Calculated properties

Crystal & System & Method & Remark & Mean harmonic wavenumber weighted by IR intensity [cm⁻¹] \\
\hline
amorphous SiO2 surface model (OH coverage = 4.1 nm⁻²) & band of the wag of CH2 bonded to C and N (mixed with the umbrella of CH3 bonded to C; 2 modes per cell) at the reacting site after the step O-H* + SiMe3(NEt2) → O-SiMe2(NEt2)* + CH4, in-plane cell area of 1.5 nm² & rev-vdW-DF2 & such values missed their lab check in r2SCAN+rVV10; one small patch, and a learned potential made the glass; the product may have lower forms & 1361 \\